compound; symmetry; system; functional; remark; result
trigonal AlAs2GaSeZn; P3m1; -; HSE06; -; net moment 0.00 μB/atom
LuNbO3; Pnma; -; r2SCAN; -; energy of formation -3.28 eV/atom
(10-10)-oriented hexagonal NSc3 surface; P6322; -; r2SCAN; -; surface energy 1.40 J/m2
hexagonal calcium monophosphide; P63/mmc; -; r2SCAN; -; net moment 0.00 μB/atom
tetragonal AgCrZr2; P4/n; -; r2SCAN; -; "largest atomic moment 2.59 μB; magnetisation 0.00 T; size of the spin polarisation at Fermi level 0.00 %"
triclinic C12N20Y4; P1; -; r2SCAN+rVV10; the magnetic order is undecided; net moment 0.00 μB/atom
hexagonal CuGa3O5; P-6m2; spin polarization neglected; r2SCAN; -; volume 10.7 Å³/atom
orthorhombic FeMoSr; Cmcm; -; r2SCAN; -; "largest atomic moment 2.90 μB; magnetisation 0.00 T; size of the spin polarisation at Fermi level 0.00 %; lead of parallel spins over the best other order -7 meV per magnetic atom"
Mn3Si2O9; Cm; -; r2SCAN+U+rVV10; -; "density 3.82 g/cm³; energy above competing phases 80 meV/atom"
monoclinic Fe3LaO7Sr; P21; -; HSE06; -; "calculated least direct gap 4.27 eV; density 4.76 g/cm³"
orthorhombic Fe3Si4Y2; Cmcm; double counting: fixed, bands: pbesol, kelvin: 600; PBEsol+DMFT at 600 K with a fixed double counting, paramagnetic; -; "paramagnet's gap by DMFT 0.0 eV; mass enhancement by DMFT 2.40; electronic heat capacity coefficient γ by DMFT, per formula unit 59.7 mJ/(mol K²); paramagnet's largest lasting local moment along one axis by DMFT 1.22 μB; largest instantaneous local moment along one axis by DMFT 2.07 μB"
tetragonal AlKSi; P4/nmm; -; r2SCAN; -; energy of formation -0.15 eV/atom
monoclinic Cu3Ni3Te; C2/m; -; r2SCAN; the magnetic order is undecided; "largest atomic moment 0.62 μB; magnetisation 0.04 T; size of the spin polarisation at Fermi level 3 %; lead of parallel spins over the best other order -1 meV per magnetic atom"
monoclinic CrSn4Ti2; C2/m; -; r2SCAN; -; "density 6.70 g/cm³; energy above competing phases 88 meV/atom; cohesive energy 3.83 eV/atom; states at Fermi level 0.57 per eV per atom"
orthorhombic B2O5Si; Ama2; -; HSE06; -; calculated least direct gap 7.71 eV
monoclinic CdNa4O3; P21/c; -; G0W0@HSE06; -; "least direct gap by G0W0 from HSE06 3.83 eV; excess of the least direct gap over the band gap by G0W0 from HSE06 0.00 eV"